Simulation summary

Q: What does DFT (r2SCAN) give for substitutional zirconium on the scandium site neighboring hydrogen in an interstitial position in cubic Sc₂O₃ in Ia3̄ (charge 0, C1 symmetry, local vibrational mode: the 2nd highest of 3)?
A: The fractional contribution of the defect's hydrogen atom to the kinetic energy of the mode is 0.97 and the angle of the mode eigenvector to a ⟨110⟩ axis at the defect's hydrogen atom is 11 deg.

Task: estimate the DFT (r2SCAN) result for substitutional silicon on the lanthanum site neighboring hydrogen in an interstitial position in A-type La₂O₃ (charge 0, Cs symmetry, local vibrational mode: the 7th highest of 7, shared by the defect's H and Si).
Answer: fractional contribution of the defect's silicon atom to the kinetic energy of the mode 0.29, fractional contribution of the defect's hydrogen atom to the kinetic energy of the mode 0.28, modal KE fraction (O neighbour, 1.68 Å from defect Si) 0.18, fractional contribution to the mode's kinetic energy from the largest contributor of 3 oxygen atoms 1.65 Å from the defect's silicon 0.11, KE(O)/KE(mode) for O at 1.65 Å from defect Si (2nd highest ratio of 3 such atoms) 0.05 and mode kinetic energy fraction on O at 1.65 Å from the defect Si atom (3rd highest value among 3 such neighbors) 0.05

Q: What does DFT (r2SCAN) give for Si on Zn's site next to a vacancy of Zn in wurtzite ZnO in P63mc (charge 0, C1 symmetry, local vibrational mode: the 3rd highest of 5 found about its light atoms) (remark: further local modes may be missing)?
A: The fractional contribution of the defect's silicon atom to the kinetic energy of the mode is 0.43, the fraction of the mode's kinetic energy on an O atom 1.67 Å from the defect's Si (larger fraction of 2 such atoms) is 0.28, the proportion of the vibrational mode's kinetic energy carried by an O neighbour 1.67 Å away from the Si of the defect (lesser share of 2 such neighbours) is 0.24 and the polar angle θ of the displacement relative to c (defect Si) is 45 deg.

Q: What does DFT (r2SCAN) give for O on As's site next to a vacancy of Ga in zinc-blende GaAs in F-43m (charge -2, C3v symmetry, local vibrational mode: the only one, 2-fold degenerate) (remark: the cell may be too small)?
A: The fractional contribution of the defect's oxygen atom to the kinetic energy of the mode is 0.92, the kinetic energy fraction of the mode localised on the largest contributor of the 3 Ga neighbours at 2.01 Å from the defect O is 0.02, the fraction of the mode's kinetic energy on a Ga atom 2.01 Å from the defect's O atom (2nd largest fraction among 3 such atoms) is 0.02 and the kinetic energy fraction of the mode localised on the 3rd largest contributor of the 3 Ga neighbours at 2.01 Å from the defect O is 0.02.